## C18H10O2 [P21/c]
r²SCAN+D4 results
enthalpy of formation: -0.1 eV per atom

## Cs5AuO2Te [P4/mmm], +1.5% uniaxial strain along [001]
revTPSS results
absorption edge at α = 10 μm⁻¹: 2.804 eV
optical reflectance for 589 nm light: 13.71 %
refractive index at 589 nm: 2.175
imaginary refractive index (589 nm): 0.052
refractive index at 193 nm: 1.438
imaginary refractive index (193 nm): 0.966

## IrCo4Ag3 [P3m1]
PBEsol+DMFT results
largest long-lived d-shell local moment in the paramagnetic state: 0.973 μB
largest unscreened (instantaneous) d-shell local moment: 1.667 μB
quasi-particle mass in units of the bare band mass: 2.404

## FeGaAl [I4mm]
GGA-PBEsol results
enthalpy of formation: -0.3 eV per atom

## KGaS2 (potassium gallium disulfide) [#5]
mBEEF results
conduction-band effective mass: 0.39 m_0

## CaMgV2O7 [#5]
PET-OMAD-S (machine-learned potential) results
isotropic shear modulus μ (Hill approximation): 29.92 GPa
polycrystalline Young's modulus (Hill): 80.10 GPa
νH: 0.339
longitudinal sound velocity vl (polycrystalline): 6.198 km s⁻¹
isotropic aggregate VS: 3.062 km s⁻¹
Debye temperature from elastic constants: 433.4 K

## GdZnSi [#187]
GGA-PBEsol results
elastic stiffness coefficient c12: 59.05 GPa
elastic stiffness coefficient c13: 43.07 GPa
elastic stiffness coefficient c33: 129.9 GPa
elastic stiffness coefficient c44: 71.52 GPa
largest single-site spin moment (m_max): 7.050 μB
νH: 0.193

## Zr2Ti2Ru3N7 [#160]
r²SCAN results
enthalpy of formation: -0.9 eV per atom

## RbAuF6 [R-3]
SevenNet-0 (machine-learned potential) results
K0: 12 GPa

## ZrTiSn2Se2 [P4mm], at 4 GPa
HSE results
D(E) averaged from about 0.2 eV below to about 0.2 eV above EF: 0.211 states/eV per atom

## ZnAl4As4S [R3m]
r²SCAN0 results
calculated min. direct gap: 3.242 eV

## Ni7Zn3 [C2/m], spins alternating (010) planes
MS1 results
magnetization M: 0.0 μB per atom